Simulation summary

Compound & Space group & System & Method & Remark & min. wavelength for anomalous dispersion (negative β$_{2}$) in a waveguide [nm] \\
\hline
SiBS$_{3}$ & Cmc2$_{1}$ & - & MPB, on r²SCAN with the gap of HSE06 & - & 722 \\
SiB$_{6}$As & P$\bar{1}$ & - & MPB, on r²SCAN+rVV10 with the gap of HSE06 & - & 547 \\
Be5Si2N6 & P21212 & - & MPB, on r²SCAN with the gap of HSE06 & - & 477 \\
AlSiS3 & Cmc21 & gap: HSE06 & MPB, on r²SCAN with the gap of HSE06 & - & 631 \\
B$_{5}$C$_{2}$ & C2/c & - & MPB, on r²SCAN+rVV10 with the gap of HSE06 & - & 505 \\
TiLuLaBaO$_{6}$ & Pc & gap: G0W0 & MPB, on r²SCAN with the gap of G0W0 from r²SCAN & - & 570 \\
MgIn2Se4 & R-3m & - & MPB, on r²SCAN with the gap of HSE06 & the shortest wavelength that was tried & 988 \\
GaAlB$_{2}$O$_{6}$ & R$\bar{3}$ & - & MPB, on r²SCAN with the gap of HSE06 & - & 499 \\
ZnCdTeSe & R3m & - & MPB, on r²SCAN with the gap of HSE06 & - & 930 \\
LiSiB$_{6}$ & Cmce & - & MPB, on r²SCAN+rVV10 with the gap of HSE06 & - & 646 \\
Bi2SbAsO8 & P21 & - & MPB, on r²SCAN+rVV10 with the gap of HSE06 & - & 597 \\
scheelite-type calcium molybdate & I4$_{1}$/a & - & MPB, on r²SCAN with the gap of HSE06 & - & 626 \\